| Crystal | System | Functional | Remark | Energy relative to AbbA BaaB stacking [meV per unit cell] | Interlayer spacing between the facing atomic planes [Å] |
|---|---|---|---|---|---|
| a bilayer of GaSe-type In2SSe (S-In-In-Se from the bottom) on GaSe-type In2SSe (Se-In-In-S from the bottom) in AbbA CbbC stacking | sites lettered from the bottom, anions in capitals | rev-vdW-DF2 | not checked against measurements; sensitive to the choice of valence shells | -4.49 | 2.838 |